Computed values

crystal & symmetry & system & functional & strain energy [meV/atom] & average in-plane stress (σxx + σyy)/2 (tensile > 0) [GPa] \\
\hline
AlGa3P2Sb2 & C2 & under biaxial strain of -3% in the (100) plane & PET-OMAD-S (machine-learned potential) & 13.30 & -3.058 \\